DFT results

When interstitial H near the interfaces of Hf₀.₅Zr₀.₅O₂ on an interfacial SiO₂ layer on Si(001) (1.4 Å into the amorphous Hf0.5Zr0.5O2 from interface 3, the second interface of SiO2 with Hf0.5Zr0.5O2, bonded to 1 O at charge +1, bonded to 2 Hf + 1 Zr at charge -1) is calculated with DFT-r2SCAN (remark: one site in one model; includes a wider rearrangement of the stack; its depth differs with its charge; the same calculation in HSE06 missed its lab check), the (+1/-1) charge transition level above the Si VBM is 0.26 eV. When the symmetric (201)[010] tilt boundary of a rutile TiO₂ bicrystal is calculated with DFT-r2SCAN (remark: not checked against measurements; may depend on the cell's size), the specific grain boundary energy is 1.104 J m⁻² and the excess volume per unit area is 0.63 Å. We ran HSE06-D3(BJ)//r2SCAN+rVV10 on a neutral C atom on Si's site in Br-covered Si(001)-2×1 (in-plane supercell area 2.36 nm²) (remark: r2SCAN+rVV10 missed its lab check) and found that its segregation energy from layer 9 to layer 6, negative if favorable is -0.03 eV. We ran B2GP-PLYP-D3(BJ)//ωB97X-D3(BJ) on the electron-induced dipolar dissociation of gaseous V(SH)₄ into V(SH)₃⁺ and SH⁻ (remark: not checked against measurements; spin-contaminated) and found that its 0 K thermochemical threshold energy is 8.97 eV. When the Os_{Si} defect in α-quartz silica (space group P3₂21) (total spin moment of 1 μB in the +1 charge state and 0 μB in the 0 charge state) is calculated with DD-r2SCAN (remark: the spin is unsure; such barriers missed their lab check, and real ones can be far lower), the Marcus barrier for hole capture in charge state 0 is 2.37 eV. When a Se_{Si}-Vac_{Si} pair in diamond cubic silicon (space group Fd-3m) (charge +1, spin 1/2, about Cs symmetry, nucleus: Si with 4 Si at 2.35 to 2.36 Å, 5.92 Å from the atom with the most spin, mean of 2 alike) is calculated with DFT-HSE06, the Voronoi atomic spin population ρ is 0.016 electrons, the s contribution to the site's PAW-sphere spin magnetisation is 0.001 electrons and the integrated p spin density inside the atomic PAW sphere is 0.006 electrons. When Os vacancy (Vac_{Os}) diffusion in Os (osmium) (space group P6₃/mmc) (host-atom diffusion) is calculated with optB86b-vdW on r2SCAN geometries, the diffusion activation energy at the equilibrium vacancy concentration is 6.39 eV. We ran DFT-r2SCAN on a free-standing 3 nm thick (111) film of Mo (space group Im-3m) (33 atomic layers, 300 K, current along [10-1]) (remark: not checked against measurements) and found that its ballistic conductance per unit width G/W is 19.1 G₀/nm, its ballistic conductance normalised to cross-sectional area is 0.493 ×10¹⁵ S/m², its ballistic conductance per unit area normalised by its bulk value is 0.428 and its (σ/τ)/(σ/τ)_bulk at equal constant τ is 0.198. When YReB₄ (space group Pbam) (relaxed using the r2SCAN functional, c the shortest axis and b the longest) is calculated with LAK + Boltzmann transport with a constant mean free path (remark: not checked against measurements), the relative resistivity change in a transverse magnetic field (orbital effect, averaged over three axes, B times mean free path of 100 T nm) is 2.5 %, the relative resistivity change in a transverse magnetic field (orbital effect, averaged over three axes, B times mean free path of 1000 T nm) is 62 %, the longitudinal orbital magnetoresistance Δρ/ρ at Bℓ = 100 T nm, averaged over three axes is 0.85 % and the longitudinal orbital magnetoresistance Δρ/ρ at Bℓ = 1000 T nm, averaged over three axes is 16 %. When a near-interface dangling-bond defect on a Si atom bonded to three O atoms, in SiO₂ on (001) silicon (model 2) (2.6 Å into the amorphous SiO2 from interface 1, total charge 0, reaction: Si• + NH3 → Si-NH2 + H) is calculated with DFT-HSE06 (remark: one path at one site in one model; the released atom ends up bonded, not free; an end point may not be fully relaxed; a higher saddle may be missing; more than one step, with one saddle converged; not checked against measurements), the barrier for the forward reaction is 0.53 eV. When the gas-phase dissociative ionization e⁻ + MoMeF4 → MoMeF3⁺ + F + 2 e⁻ is calculated with B2GP-PLYP-D3(BJ)//ωB97X-D3(BJ) (remark: not checked against measurements), the 0 K thermochemical threshold energy is 12.84 eV. We ran LAK on r2SCAN geometries on an O atom (bonded to 1 In and 3 Ga; 2.63 Å from the defect) (the lower in coupling of 2 such) at interstitial H (charge +1; as a hydroxyl; nearest metals Ga at 2.3 Å, In at 2.6 Å, Ga at 2.6 Å, Zn at 2.7 Å and Ga at 2.9 Å) in InGaZnO₄ in the amorphous state (remark: such values missed their lab check; a learned potential made the glass; the sign means little, as η is near 1) and found that its ¹⁷O quadrupole coupling C_Q (eQV_zz/h) is -2.88 MHz.